Calculated properties

formula & space group & case & theory & result \\
\hline
orthorhombic Al$_3$Ta$_5$ & Fmmm & - & GGA-PBEsol & DOS near E$_F$ (about ±0.4 eV) 0.517 states/eV per atom \\
tetragonal SnYMg$_2$N & P4/mmm & neutral tin-on-yttrium antisite, periodic cell with 30 atoms & AM05 & DOS near E$_F$ (about ±0.4 eV) 0.160 states/eV per atom \\
tetragonal GaZn$_2$Ir$_4$Mg & P4/mmm & neutral missing zinc atom (site 1 of 2), periodic cell with 32 atoms & GGA-PBEsol & DOS near E$_F$ (about ±0.4 eV) 0.733 states/eV per atom \\
Ag2NiGaF8 & Cmmm & Pd substituting for Ag, 1 in 4 & HSE06 hybrid DFT & DOS near E$_F$ (about ±0.4 eV) 0.025 states/eV per atom; spin polarization near the Fermi level 28.04 %; net spin magnetization integrated over the cell 1 μB; max. atomic spin moment m$_s$ 1.786 μB \\
orthorhombic Pt$_4$ScMgSi$_2$ & Amm2 & neutral magnesium-on-silicon antisite (9-fold site), periodic cell with 24 atoms & HSEsol & DOS near E$_F$ (about ±0.4 eV) 0.270 states/eV per atom \\
VIr2Zn & P4/mmm & - & r2SCAN meta-GGA & DOS near E$_F$ (about ±0.4 eV) 0.689 states/eV per atom \\
trigonal TiSi$_2$ & P3$_2$12 & tin substitutional on titanium, 1/9 substitution & r2SCAN meta-GGA & DOS near E$_F$ (about ±0.4 eV) 0.360 states/eV per atom \\
tetragonal Al$_3$MgBa & I$\bar{4}$m2 & - & r2SCAN meta-GGA & DOS near E$_F$ (about ±0.4 eV) 0.336 states/eV per atom \\
Ca3Mg2Ag & C2/m & neutral H interstitial, 36-atom cell & HSE06 hybrid DFT & DOS near E$_F$ (about ±0.4 eV) 0.607 states/eV per atom \\
tetragonal AuPd$_{14}$Nb & P4/mmm & neutral missing palladium atom (site 1 of 5), periodic cell with 32 atoms & HSE06 hybrid DFT & DOS near E$_F$ (about ±0.4 eV) 0.703 states/eV per atom \\
trigonal Ge$_2$BiInTe$_5$ & P3m1 & neutral missing tellurium atom (site 4 of 5), periodic cell with 36 atoms & HSEsol & DOS near E$_F$ (about ±0.4 eV) 0.235 states/eV per atom \\
trigonal Sn$_4$TaS$_7$Se$_3$ & P3m1 & - & r2SCAN+D3(BJ) & DOS near E$_F$ (about ±0.4 eV) 0.172 states/eV per atom \\
tetragonal NiPtRhW & I$\bar{4}$m2 & - & HSEsol & DOS near E$_F$ (about ±0.4 eV) 0.417 states/eV per atom \\
rhombohedral GaNi$_2$GeO$_6$ & R3 & indium substitutional on gallium, 1/4 substitution & r2SCAN meta-GGA & DOS near E$_F$ (about ±0.4 eV) 0.205 states/eV per atom; spin polarization near the Fermi level 99.73 %; net spin magnetization integrated over the cell 12 μB; max. atomic spin moment m$_s$ 1.466 μB \\
rhombohedral Sn$_4$AgRh$_2$ & R$\bar{3}$m & - & GGA-PBEsol & DOS near E$_F$ (about ±0.4 eV) 0.413 states/eV per atom \\
trigonal Ti$_8$C$_3$P$_2$N$_3$ & P$\bar{3}$m1 & - & HSE06 hybrid DFT & DOS near E$_F$ (about ±0.4 eV) 0.234 states/eV per atom; G$_{VRH}$ 173.1 GPa; aggregate Young's modulus Y (VRH) 421.3 GPa; single-crystal elastic constant C11 442.7 GPa; single-crystal elastic constant C12 135.1 GPa; single-crystal elastic constant C13 150.3 GPa \\